{"compound": "scheelite-type calcium molybdate", "method": "DFT-PBEsol", "formation energy [eV per atom]": -2.63, "experiment": "formation enthalpy -369.5 kcal/mol (298 K)"}
{"compound": "Co6 Ta1 Ti5", "space_group": "Cmmm, orthorhombic", "method": "DFT-PBEsol", "formation energy [eV per atom]": -0.36}
{"compound": "LaCrAs2", "space_group": "R-3m", "method": "MACE-MPA-0 (machine-learned potential)", "formation energy [eV per atom]": -0.78}
{"compound": "triclinic La2W2O9", "method": "DFT (LDA)", "remark": "doubtful: it includes the strain energy of another functional's geometry", "formation energy [eV per atom]": -3.15, "experiment": "formation enthalpy -3707 kJ/mol"}
{"compound": "Cu4 La3 Ru2", "space_group": "C2/m, monoclinic", "method": "r2SCAN+SOC", "formation energy [eV per atom]": -0.12}
{"compound": "Ag1 As1 O4 Zn1", "space_group": "I-4, tetragonal", "method": "DFT-PBEsol", "formation energy [eV per atom]": -1.08}
{"compound": "Ca1 Se1 Te1 Y1", "space_group": "R3m, rhombohedral", "method": "DFT-r2SCAN", "formation energy [eV per atom]": -1.92}
{"compound": "F8 Ni1 Pd2", "space_group": "C2/m, monoclinic", "method": "SOGGA", "remark": "not the ground state; doubtful: it includes the strain energy of another functional's geometry", "formation energy [eV per atom]": -1.29}